At the ωB97X-D3(BJ) level, an intermediate of the gas-phase protolysis Mo(CH2CHCH2)4 + HCl → Mo(CH2CHCH2)3Cl + CH3CHCH2 (singlet, whose only reacting bonds are the old Mo-C and the new H-C) shows a molybdenum–carbon distance for the bond that the reaction cleaves of 2.32 Å, a Mayer bond order of the reaction's scissile Mo–C bond of 1.30, a hydrogen–chlorine distance for the bond that the reaction cleaves of 2.37 Å, a Mayer bond order of the reaction's scissile H–Cl bond of 0.18, a Mo–Cl distance (bond formed in the reaction) of 4.20 Å and a bond order (Mayer) of the Mo–Cl bond formed on going from reactants to products of 0.03.
According to ωB97X-D3(BJ), MoO₂Cl₂ + Ga(CH₃)₃ → MoO₂(CH₃)Cl + Ga(CH₃)₂Cl (gas-phase ligand exchange) has a length of the newly formed Mo–C bond in the first product of 2.09 Å, a Mayer bond order between the newly bonded Mo and C atoms in the first product of 1.06, a first product's Hirshfeld charge on molybdenum of 0.89 e, a new Ga–Cl bond length in the second product of 2.17 Å, a Ga–Cl Mayer bond order in the second product (new bond) of 1.04 and a Hirshfeld atomic charge of Ga in the second reaction product of 0.53 e.
According to ωB97X-D3(BJ), the gas-phase ligand exchange Mo(CH2CHCH2)Cp(CO)2 + AlI3 → MoCpI(CO)2 + Al(CH2CHCH2)I2 has a first reactant's reacting Mo–C bond length of 2.20 Å, a Mo–C Mayer bond order in the first reactant (reacting bond) of 1.98, a Hirshfeld atomic charge on molybdenum in reactant 1 of 0.38 e, an Al–I bond length (reacting bond, second reactant) of 2.43 Å, an Al–I Mayer bond order in the second reactant (reacting bond) of 1.29 and an Al Hirshfeld charge (reactant 2) of 0.35 e.
According to ωB97X-D3(BJ), the reactant complex of the gas-phase protolysis MoCp2Cl2 + CH3OH → Mo(CH3O)CpCl2 + CpH (spin-zero state) has a molybdenum–carbon distance for the bond that the reaction cleaves of 2.25 Å, a Mayer bond order of the reaction's scissile Mo–C bond of 2.58, a hydrogen–oxygen distance for the bond that the reaction cleaves of 0.98 Å, a Mayer bond order of the reaction's scissile H–O bond of 0.91, a Mo–O distance (bond formed in the reaction) of 3.80 Å and a bond order (Mayer) of the Mo–O bond formed on going from reactants to products of 0.00.